TiNbC2 in I41/amd was studied in r2SCAN meta-GGA, where its charge-current spin polarization Pj (majority spin positive) equals 0.00 %, its minimum plasma frequency over all directions equals 4.28 eV, its largest principal plasma frequency equals 6.01 eV, its resistivity scaling figure of merit ρ0 × λ equals 11.4 10⁻¹⁶ Ω m², its ρλ figure of merit along the optimum axis equals 9.7 10⁻¹⁶ Ω m² and its resistivity–mean free path product along the least favorable axis equals 17.8 10⁻¹⁶ Ω m².